Formula; Symmetry; Theory; Remark; Result; observed
TbPd3Ge4; C2/m, monoclinic; r²SCAN; 4f moments left out; net magnetic moment μ 0.00 Bohr magnetons per atom; -
GeCl4; P2_1/c, monoclinic; r2SCAN+rVV10; -; E_f -1.16 eV atom⁻¹; -
Ti2InB2; P-6m2, hexagonal; r²SCAN; -; cell volume per atom 12.9 Å³/atom; -
cinnabar-type HgSe; -; HSE06; -; calculated Eg^dir 1.33 eV; HgSe (F-43m): band gap 0.0 eV (zero-gap material)
GaSeBr; Pnnm, orthorhombic; DD-r2SCANH with spin-orbit coupling; -; smallest vertical gap relative to the band gap Eg, both from DD-r2SCANH 0.00 eV; -
TiCoBe2; R-3m; r²SCAN; -; cell volume per atom 10.7 Å³/atom; -
Rb2PtBr4; P4/mmm; HSE06; -; calculated electronic band gap 2.92 eV; -
ordered AuI0.5Br0.5; P-42_1m, tetragonal; r²SCAN; -; ε∞ (r2SCAN) 6.22; -